First-principles data

Crystal & Space group & Method & Remark & Heat of formation [eV/atom] \\
\hline
BaAl2SiSn & P3m1 & r2SCAN & - & -0.32 \\
Ir6Cd3AlGa2 & Cmmm & MS-B86bl & doubtful: it includes the strain energy of another functional's geometry & -0.17 \\
MgTiCuZn & F-43m & PET-MAD-S 1.6 (machine-learned potential) & - & -0.14 \\
Bi2SnTe & I-42d & TPSS & doubtful: it includes the strain energy of another functional's geometry & 0.23 \\
Ta2GeB & P63/mmc & N12 & - & -0.69 \\
TeS & P63mc & RPA@r2SCAN & doubtful: it includes the strain energy of another functional's geometry & 0.51 \\
Cs2HgPbS4 & C2 & PBEsol & - & -0.64 \\
Cd3Zn4S6Se & R3m & optB88-vdW & doubtful: it includes the strain energy of another functional's geometry & -0.80 \\
MgSnBi2 & I-42d & LDA & - & 0.01 \\
Nb2Tl & I4/mmm & SevenNet-0 (machine-learned potential) & - & 0.26 \\
La2Rh4ZnGe3 & P-4m2 & PBEsol & - & -0.84 \\
WRuCoNi & Pmmm & MS-B86bl & doubtful: it includes the strain energy of another functional's geometry & -0.04 \\
HfZrC & P3m1 & GAM & - & -0.23 \\
Ba2SrHf2O7 & I4/mmm & r2SCAN & - & -3.51 \\
Mo2VSi3 & Amm2 & SevenNet-l3i5 (machine-learned potential) & - & -0.40 \\
Ti4C2GeCd & P-6m2 & SCAN & doubtful: it includes the strain energy of another functional's geometry & -0.81 \\